Calculated properties

- 4H-SiC (P6₃mc), C(Si)-Sc(Si) associate, 4H polytype, charge 0, spin 1/2, on the hexagonal site of Si and the quasi-cubic site of Si, about Cs symmetry, nucleus: Si with 4 C at 1.84 to 1.88 Å, 1.86 Å from the atom with the most spin, mean of 2 alike: DD-PBE0 on HSE06 geometries net spin on the atom (in its Voronoi cell) 0.011 electrons
- monoclinic HfO2 (P21/c), Y on Hf's site next to Zr on Hf's site, charge +1, spin 1, about C1 symmetry, nucleus: Hf with 7 O at 2.08 to 2.15 Å, 2.15 Å from the atom with the most spin: r2SCAN on HSE06 geometries net spin on the atom (in its Voronoi cell) -0.028 electrons